{"compound": "D019 Fe3Ga", "space_group": "P63/mmc", "method": "r²SCAN", "net magnetic moment [μB/atom]": 1.79}
{"compound": "Cu2Ag2Co", "space_group": "I4/mmm", "system": "(001) plane strained biaxially by -1%", "method": "HSE06", "net magnetic moment [μB/atom]": 0.35}
{"compound": "CuHfF6", "space_group": "P-3", "method": "r²SCAN", "net magnetic moment [μB/atom]": 0.12}
{"compound": "FePd6Cu", "space_group": "P4/mmm", "method": "HSE06", "net magnetic moment [μB/atom]": 0.68}
{"compound": "Cu3CoNi4O8", "space_group": "R-3m", "system": "at the lattice parameters of Pd4CoCu3O8", "method": "HSE06", "remark": "doubtful", "net magnetic moment [μB/atom]": 0.02}
{"compound": "IrPt4Ag3", "space_group": "P3m1", "system": "+1.5% biaxial strain in the (0001) plane", "method": "PBEsol", "remark": "doubtful", "net magnetic moment [μB/atom]": 0.03}
{"compound": "TbNaS2", "space_group": "R-3m", "method": "HSE06", "net magnetic moment [μB/atom]": 1.50}
{"compound": "Ag4TiSc", "space_group": "P4/mmm", "system": "at the lattice parameters of ScTiCu4", "method": "SOGGA", "net magnetic moment [μB/atom]": 0.07}
{"compound": "Hf2FeN", "space_group": "P63/mmc", "method": "LDA", "net magnetic moment [μB/atom]": 0.12}
{"compound": "C15 Ni2Pu", "space_group": "Fd-3m", "method": "LDA (VWN)", "net magnetic moment [μB/atom]": 1.68}
{"compound": "NiCdRbCsF6", "space_group": "F-43m", "system": "AFM stacking of FM (111) layers", "method": "HSE06", "net magnetic moment [μB/atom]": 0.00}
{"compound": "Co3Pd5", "space_group": "P4/mmm", "system": "-1.5% biaxial strain in the (001) plane", "method": "TM", "net magnetic moment [μB/atom]": 0.93}
{"compound": "MnFe5Pd2", "space_group": "I4/mmm", "method": "LAK", "net magnetic moment [μB/atom]": 2.38}
{"compound": "Fe2NiSn", "space_group": "P4/mmm", "method": "PBEsol", "net magnetic moment [μB/atom]": 1.17}
{"compound": "RuCaBa2Se6", "space_group": "I4/m", "system": "(001) plane strained biaxially by +2.4%", "method": "LDA", "net magnetic moment [μB/atom]": 0.09}
{"compound": "In3CuNd", "space_group": "I4mm", "method": "r²SCAN", "net magnetic moment [μB/atom]": 0.69}
{"compound": "Pt5Mn4", "space_group": "I4/mmm", "method": "HSE06", "remark": "not the ground state", "net magnetic moment [μB/atom]": 2.04}
{"compound": "L12 Ni3Pt", "space_group": "Pm-3m", "measured": "saturation moment per atom = 0.415 μB (Cu3Au type, 0 K, ordered state)", "method": "BLYP", "net magnetic moment [μB/atom]": 0.57}
{"compound": "CrSc3N4", "space_group": "P2/c", "method": "r²SCAN", "remark": "not the ground state", "net magnetic moment [μB/atom]": 0.37}
{"compound": "NiPt2Fe", "space_group": "P4/mmm", "system": "[110]–[001] shear strain: +6.75%", "method": "PBEsol", "net magnetic moment [μB/atom]": 1.17}
{"compound": "NiPd4Co3", "space_group": "Pmm2", "system": "[010] axis strained uniaxially by -1%", "method": "r²SCAN", "net magnetic moment [μB/atom]": 1.03}
{"compound": "AgNiBa4O8", "space_group": "Cmmm", "system": "[100] axis strained uniaxially by -2%", "method": "r²SCAN", "net magnetic moment [μB/atom]": 0.05}
{"compound": "Ni5Pd", "space_group": "P-62m", "method": "PBEsol", "net magnetic moment [μB/atom]": 0.59}
{"compound": "MnNa2F6", "space_group": "P-31m", "system": "AFM stacking of FM (0001) layers", "method": "r²SCAN+rVV10", "net magnetic moment [μB/atom]": 0.00}
{"compound": "MnK2S2", "space_group": "Ibam", "system": "[100] axis strained uniaxially by +0.75%", "method": "PBEsol", "net magnetic moment [μB/atom]": 1.00}
{"compound": "CrS", "space_group": "P63/mmc", "system": "+2.4% biaxial strain in the (0001) plane, other dimensions held", "method": "PBEsol", "net magnetic moment [μB/atom]": 0.00}
{"compound": "Pd2PtFe", "space_group": "P3m1", "system": "at the lattice parameters of FeCoPd2", "method": "PBEsol", "net magnetic moment [μB/atom]": 0.86}
{"compound": "NiCoRuV", "space_group": "Pmmm", "method": "LDA", "net magnetic moment [μB/atom]": 0.03}
{"compound": "MnFeCo3PtNi2", "space_group": "P2/m", "method": "rVV10", "net magnetic moment [μB/atom]": 1.40}
{"compound": "GdNaSe2", "space_group": "R-3m", "method": "MVS", "net magnetic moment [μB/atom]": 1.75}
{"compound": "FeSn", "space_group": "P6/mmm", "method": "TM", "net magnetic moment [μB/atom]": 0.96}
{"compound": "CoMnSb3", "space_group": "Cmmm", "system": "at the lattice parameters of MnCoBi3", "method": "optPBE-vdW", "net magnetic moment [μB/atom]": 0.68}